Computed values

Compound; System; Functional; Remark; Result
H-saturated diamond(110); neutral P atom on C's site, 1.07 nm² slab cell; r²SCAN+rVV10; "this method missed its lab check; a carrier lies partly on the slab's underside; its electronic state is in doubt"; "ΔE(5→1) for segregation between atomic layers (negative if favourable) -1.82 eV; segregation energy from the fifth to the second atomic layer (negative if favourable) -0.52 eV; ΔE_seg from the 5th to the 3rd atomic layer (negative favours segregation) -0.14 eV; energy of the substituent in layer 4 relative to layer 5 (negative if favourable) -0.03 eV; segregation energy from the fifth atomic layer to the top atomic layer, with that site's H gone to the gas as ½ H2 (negative if favourable) -3.19 eV"
H-covered 4H-SiC(11-20); neutral As atom on Si's site, 1.07 nm² cell; HSE06-D3(BJ)//r²SCAN+rVV10; "r2SCAN+rVV10 missed its lab check; its electronic state is in doubt"; "E_seg,5→surf (negative if favorable) -0.84 eV; segregation energy from the fifth atomic layer to the second atomic layer (negative if favourable) 0.11 eV; E_seg(5→3), negative when segregation is favoured 0.05 eV; segregation energy from the fifth atomic layer to the fourth atomic layer (negative if favourable) 0.00 eV; segregation energy from the fifth atomic layer to the top atomic layer, with that site's H gone to the gas as ½ H2 (negative if favourable) -2.55 eV"
bare GaN(112̄0); neutral B atom on Ga's site, 1.14 nm² slab cell; r²SCAN+rVV10; this method missed its lab check; "ΔE(5→1) for segregation between atomic layers (negative if favourable) -2.12 eV; segregation energy from the fifth to the second atomic layer (negative if favourable) -0.37 eV; ΔE_seg from the 5th to the 3rd atomic layer (negative favours segregation) 0.01 eV; energy of the substituent in layer 4 relative to layer 5 (negative if favourable) -0.09 eV"